{"compound": "one Pt-for-Si substitution 4.4 Å deep in tetragonal MoSi2(112) with Si termination", "method": "rev-vdW-DF2", "remark": "this method missed its lab check on pure metals", "substitution energy (Pt taken from solid Pt, Si returned to solid Si) [eV]": 2.12}
{"compound": "F_Ti in C49-TiSi2(021) (Si termination, site depth 4.5 Å)", "system": "axes a < c < b, F relaxes off the site", "method": "BEEF-vdW on rescaled rev-vdW-DF2 geometries", "remark": "the same calculation in rev-vdW-DF2 missed its lab check on pure metals; the real surface would probably be partly covered by its own adatoms", "substitution energy (F taken from gaseous HF minus ½ H2, Ti returned to solid Ti) [eV]": 4.28}
{"compound": "Si-for-Ta substitution in amorphous Ta2N", "system": "site average", "method": "r2SCAN", "remark": "not checked against measurements; a learned potential made the glass", "substitution energy (against bulk Si and bulk Ta) [eV]": 1.22}
{"compound": "Si in place of one Cu atom in the top plane of the Cu(110) surface", "method": "rev-vdW-DF2", "remark": "this method missed its lab check on pure metals", "substitution energy (Si taken from solid Si, Cu returned to solid Cu) [eV]": -0.53, "segregation energy (from the like site 3.7 Å deep, negative if this site is favored) [eV]": -0.33}
{"compound": "Mo_Al defect 4.1 Å beneath the Al/Co-terminated (110) surface of CoAl", "method": "rev-vdW-DF2", "remark": "this method missed its lab check on pure metals", "substitution energy (Mo taken from solid Mo, Al returned to solid Al) [eV]": 1.68}
{"compound": "Mo(100) slab with a single C-for-Mo substitution at 1.4 Å depth", "system": "C moves off-site on relaxation", "method": "RPBE on rescaled rev-vdW-DF2 geometries", "remark": "the same calculation in rev-vdW-DF2 missed its lab check on pure metals; metastable, as a structure with a displaced host atom lies lower", "substitution energy (C taken from gaseous CH4 minus 2 H2, Mo returned to solid Mo) [eV]": 2.28, "segregation energy (from the like site 4.6 Å deep, negative if this site is favored) [eV]": -1.69}
{"compound": "Ru in place of one Si atom 3.1 Å below the Ni-terminated δ-Ni2Si(100) surface", "system": "axes b < a < c", "method": "r2SCAN+rVV10 on rescaled rev-vdW-DF2 geometries", "remark": "the same calculation in rev-vdW-DF2 missed its lab check on pure metals; the clean slab may be magnetic; a whole plane shifted sideways, so it may depend on the slab's size", "substitution energy (Ru taken from solid Ru, Si returned to solid Si) [eV]": 3.29}
{"compound": "Ag in place of one Rh atom 4.0 Å below the Rh(110) surface", "method": "RPBE on rescaled rev-vdW-DF2 geometries", "remark": "the same calculation in rev-vdW-DF2 missed its lab check on pure metals", "substitution energy (Ag taken from solid Ag, Rh returned to solid Rh) [eV]": 1.06, "segregation energy (from the like site 5.2 Å deep, negative if this site is favored) [eV]": -0.05}